r2SCAN+rVV10//rev-vdW-DF2 gives Ru(C₂H₅)(CO)₂* → Ru(C₂H₅)(CO)* + CO* on Ru(10-11) (remark: this method puts whole depositions too far uphill) an energy change of the surface reaction, each species adsorbed on its own of -0.07 eV. optB88-vdW//rev-vdW-DF2 predicts that the decomposition of *Si₃H₈ to *SiH₃SiH₂ and *SiH₃ over ScSi(010) terminated by both Sc and Si (lattice constants c < a < b) (remark: not checked against measurements) has an energy change of the surface reaction, each species adsorbed on its own of -0.70 eV. r2SCAN+rVV10 gives the reaction O-H* + SiH2I2 → O-SiH2I* + HI on methylated amorphous SiO₂ as a model for SiOCH, with 2.8 Si–CH₃ nm⁻² and 1.4 OH nm⁻² (in-plane cell area 1.45 nm²) (remark: not checked against measurements; one patch of a glass that a learned potential made; the slab may have a lower form) an adsorbed-product state energy with respect to the isolated reactants of -0.70 eV, an overall energy change of reaction from isolated reactants to isolated products of -0.52 eV and a byproduct desorption energy, E_des of 0.19 eV. optB88-vdW//rev-vdW-DF2 gives the reaction CO* → C* + O* on Al-terminated γ-TiAl(110) (remark: not checked against measurements) an energy change of the surface reaction, each species adsorbed on its own of -2.11 eV.